Simulation summary

Ca$_{2}$Ge$_{2}$Si (C2/m) by r2SCAN => V/N 22.9 Å³ per atom
TiPtZn (Cmcm) by r2SCAN => intensity reflection coefficient at 450 nm 49 %, intensity reflection coefficient at 550 nm 54 %, intensity reflection coefficient at 633 nm 54 %, intensity reflection coefficient at 650 nm 54 %